With r2SCAN, we obtain for Ba2 Ir3 O9 (I23, cubic) a mean phonon frequency (Ba) of 96 cm-1, a mean phonon frequency (Ir) of 194 cm-1 and a mean phonon frequency (O) of 448 cm-1.
With r2SCAN, we obtain for C2 Cl2 O4 Pb2 (C2/m, monoclinic) a mean phonon frequency (Pb) of 63 cm-1, a mean phonon frequency (C) of 956 cm-1, a mean phonon frequency (O) of 499 cm-1 and a mean phonon frequency (Cl) of 128 cm-1.
Calculations on Ge1 Ir1 P1 (Pmn2_1, orthorhombic) with r2SCAN yield a mean phonon frequency of 239 cm-1, a Debye temperature of the mean phonon frequency of 458 K, a widest phonon gap of 22 cm-1, a zero point energy of 44.4 meV/atom and an isochoric specific heat at 298 K of 0.223 J/(g K).
With r2SCAN, we obtain for Cu3 Nb1 S2 Se2 (Cmm2, orthorhombic) a mean phonon frequency (Cu) of 130 cm-1, a mean phonon frequency (Nb) of 236 cm-1, a mean phonon frequency (Se) of 159 cm-1 and a mean phonon frequency (S) of 272 cm-1.
With r2SCAN, we obtain for LiSmGe (P-62m) a mean phonon frequency of 192 cm-1, a Debye temperature of the mean phonon frequency of 367 K, a widest phonon gap of 99 cm-1, a zero point energy of 35.6 meV/atom and an isochoric specific heat at 298 K of 0.298 J/(g K).
Calculations on Br10 Co1 Er6 (P-1, triclinic) with r²SCAN+rVV10 yield a mean phonon frequency (Er) of 105 cm-1, a mean phonon frequency (Co) of 250 cm-1 and a mean phonon frequency (Br) of 105 cm-1.
Calculations on Mn2VF6 (P42/mnm) with r²SCAN+U yield a mean phonon frequency (Mn) of 201 cm-1, a mean phonon frequency (V) of 259 cm-1 and a mean phonon frequency (F) of 274 cm-1.
With r²SCAN+U, we obtain for Cr1 O4 Sn1 (P2_1/c, monoclinic) a mean phonon frequency of 397 cm-1, a Debye temperature of the mean phonon frequency of 761 K, a widest phonon gap of 0 cm-1, a zero point energy of 73.8 meV/atom and an isochoric specific heat at 298 K of 0.465 J/(g K).
Calculations on Al1 In1 S2 (C2/m, monoclinic) with r²SCAN+rVV10 yield a mean phonon frequency (In) of 57 cm-1, a mean phonon frequency (Al) of 326 cm-1 and a mean phonon frequency (S) of 234 cm-1.
Calculations on Cu3 Ho2 Rb1 S5 (Cmcm, orthorhombic) with r2SCAN yield a mean phonon frequency (Rb) of 83 cm-1, a mean phonon frequency (Ho) of 108 cm-1, a mean phonon frequency (Cu) of 101 cm-1 and a mean phonon frequency (S) of 246 cm-1.
With r2SCAN, we obtain for S4 Sc2 Zn1 (Fd-3m, cubic) a mean phonon frequency (Zn) of 139 cm-1, a mean phonon frequency (Sc) of 215 cm-1 and a mean phonon frequency (S) of 247 cm-1.
With r²SCAN+rVV10, we obtain for I8 Pb3 Rb2 (C2/m, monoclinic) a mean phonon frequency (Rb) of 65 cm-1, a mean phonon frequency (Pb) of 59 cm-1 and a mean phonon frequency (I) of 61 cm-1.
With r²SCAN+rVV10, we obtain for Ag1 Ga1 S1 Te1 (Cc, monoclinic) a mean phonon frequency (Ag) of 74 cm-1, a mean phonon frequency (Ga) of 169 cm-1, a mean phonon frequency (Te) of 115 cm-1 and a mean phonon frequency (S) of 257 cm-1.
With r2SCAN, we obtain for Ca1 O6 Ru1 Zr1 (P-31c, trigonal) a mean phonon frequency (Ca) of 191 cm-1, a mean phonon frequency (Zr) of 158 cm-1, a mean phonon frequency (Ru) of 253 cm-1 and a mean phonon frequency (O) of 407 cm-1.
Calculations on Cd1 Te5 Zn4 (P3m1, trigonal) with r²SCAN+rVV10 yield a mean phonon frequency (Cd) of 103 cm-1, a mean phonon frequency (Zn) of 137 cm-1 and a mean phonon frequency (Te) of 113 cm-1.
Calculations on Al1 Cu1 S1 Se1 (I2_12_12_1, orthorhombic) with r2SCAN yield a mean phonon frequency (Cu) of 114 cm-1, a mean phonon frequency (Al) of 318 cm-1, a mean phonon frequency (Se) of 165 cm-1 and a mean phonon frequency (S) of 276 cm-1.
Calculations on Mg6 Mn1 Se8 (Fm-3m, cubic) with r2SCAN yield a mean phonon frequency of 169 cm-1, a Debye temperature of the mean phonon frequency of 323 K, a widest phonon gap of 0 cm-1, a zero point energy of 31.3 meV/atom and an isochoric specific heat at 298 K of 0.423 J/(g K).
Calculations on ZnMnCr4Te8 (F-43m) with r²SCAN+rVV10 yield a mean phonon frequency (Zn) of 131 cm-1, a mean phonon frequency (Mn) of 166 cm-1, a mean phonon frequency (Cr) of 209 cm-1 and a mean phonon frequency (Te) of 114 cm-1.
Calculations on HfS2 (P21/m) with r2SCAN yield a mean phonon frequency (Hf) of 118 cm-1 and a mean phonon frequency (S) of 267 cm-1.
Calculations on Al1 O5 Sc1 Sr2 (Cmc2_1, orthorhombic) with r2SCAN yield a mean phonon frequency (Sr) of 147 cm-1, a mean phonon frequency (Sc) of 295 cm-1, a mean phonon frequency (Al) of 454 cm-1 and a mean phonon frequency (O) of 414 cm-1.
Calculations on Cr2 Mn1 S1 Se3 (Cm, monoclinic) with r2SCAN yield a mean phonon frequency (Mn) of 138 cm-1, a mean phonon frequency (Cr) of 222 cm-1, a mean phonon frequency (Se) of 153 cm-1 and a mean phonon frequency (S) of 258 cm-1.
Calculations on Y2Mo2O7 (I41/a) with r²SCAN+U yield a mean phonon frequency (Y) of 159 cm-1, a mean phonon frequency (Mo) of 242 cm-1 and a mean phonon frequency (O) of 423 cm-1.
With r²SCAN+rVV10, we obtain for copper(II) trifluoromethanesulfonate (P-1, triclinic) a mean phonon frequency (Cu) of 195 cm-1, a mean phonon frequency (C) of 965 cm-1, a mean phonon frequency (S) of 669 cm-1, a mean phonon frequency (O) of 512 cm-1 and a mean phonon frequency (F) of 378 cm-1.
Calculations on Mg1 Sn3 Te4 (P4/mmm, tetragonal) with r²SCAN+rVV10 yield a mean phonon frequency of 87 cm-1, a Debye temperature of the mean phonon frequency of 167 K, a widest phonon gap of 0 cm-1, a zero point energy of 16.2 meV/atom and an isochoric specific heat at 298 K of 0.220 J/(g K).